Computed values

r2SCAN gives the (10-11) surface plane of Sc2Hf3N4 (P-3m1) (10.8-Å-thick slab) a vacuum work function of 3.40 eV. r2SCAN gives the (100) surface plane of LaIr2B2C (I4/mmm) (9.6-Å-thick slab) a vacuum work function of 4.07 eV. r2SCAN+SOC gives the (010) surface of In2Te (Cmcm) (19.4 Å film) (remark: doubtful) a vacuum work function of 4.47 eV. r2SCAN predicts that the (11-20) surface plane of GdAl2Si2 (P-3m1) (8.3-Å-thick slab) has a vacuum work function of 4.06 eV. PBEsol predicts that the (10-10) surface plane of Sc2RhGa3 (P63/mmc) (9.1-Å-thick slab) has a vacuum work function of 3.54 eV. LDA gives the (100) surface of V2In (I4/mmm) (4.7 Å film) a vacuum work function of 3.95 eV. r2SCAN predicts that the (100) surface plane of SrAu2Zn2 (P4/nmm) (6.8-Å-thick slab) has a vacuum work function of 3.56 eV. N12 predicts that the (11-20) surface plane of scandium monoxide (R-3m) (8.2-Å-thick slab) has a vacuum work function of 2.51 eV. r2SCAN+rVV10 gives the (100) surface of ScNbSi (P4/nmm) (9.6 Å film) a vacuum work function of 3.84 eV. r2SCAN gives the (0001) surface plane of CoNi (R-3m) (8.0-Å-thick slab) a vacuum work function of 4.78 eV. r2SCAN gives the (110) surface plane of Co2PtCu2 (Immm) (4.2-Å-thick slab) a vacuum work function of 5.05 eV. PBEsol gives a (110) film of MgIrZn (approximately 9 Å thick, with Cd on the outermost Mg sites) a vacuum work function of 4.67 eV.